Calculated properties

MgCu4In [F-43m] | DFT-r2SCAN | wavelength of the dip in R(λ) 720 nm | dip reflectance 47 %
Sr-Au-Zn compound Sr3Au4Zn2 [C2/m, #12] | DFT-r2SCAN | wavelength of the dip in R(λ) 480 nm | dip reflectance 51 %
Y-Pd-Au-In compound YPdAuIn [F-43m, #216] | DFT-r2SCAN | wavelength of the dip in R(λ) 440 nm | dip reflectance 26 %
tantalum diselenide [R-3m, #166] | r2SCAN+rVV10 | wavelength of the dip in R(λ) 420 nm | dip reflectance 19 %